Calculated properties

TASK run on MgCdO2 [#59] finished: average electron effective mass = 0.32 m0
r2SCAN meta-GGA run on Sr2AlGeP [#11] (remark: doubtful: the gap is so narrow that the bands may be inverted) finished: average electron effective mass = 0.45 m0